Crystal & Symmetry & Case & Functional & Remark & Result \\
\hline
GaNi$_2$O$_6$Sb (11$\bar{2}$0) & R3, No. 146 & O termination above O, O and Ni$_2$GaSb, from the bulk band edges & r²SCAN+U & - & conduction band minimum below the vacuum level 5.54 eV \\
BaWO4 & P21/c & (001) surface, ending in O over 2 O & DFT-r2SCAN & - & surface formation energy 0.47 J m⁻² \\
Ge$_2$Nb & P6$_2$22, No. 180 & single gallium impurity atom & DFT-r2SCAN & it replaces Ge; with a chemical potential of -0.07 eV for the replaced atom & solution energy E$_{sol}$ (elemental solute reference) -0.26 eV \\
HgMgS$_2$ (112) & P$\bar{4}$m2, No. 115 & HgMgS2 termination above HgMgS2 & DFT-r2SCAN & - & outward shift δz of outer S atoms with respect to mid-slab 0.14 Å; outward shift δz of outer Hg atoms with respect to mid-slab -0.47 Å; outward shift δz of outer Mg atoms with respect to mid-slab -0.47 Å \\